Calculated properties

crystal; symmetry; system; method; RPBE band gap [eV]
Rh6SrAs4; P-6m2, no. 187; compare: mixture; RPBE; 0.00
antiperovskite InSc3N; Pm-3m, no. 221; compare: mixture; RPBE; 0.00
FeSc2; I4/mmm, no. 139; compare: elements; RPBE; 0.00
Th2TcAl3; P63/mmc; compare: mixture; RPBE; 0.00